Simulation summary

Ca3YS4 (Pmmm), neutral S vacancy
functional: r2SCAN with the RPA's correction
RPA-corrected sulfur vacancy formation energy: 5.26 eV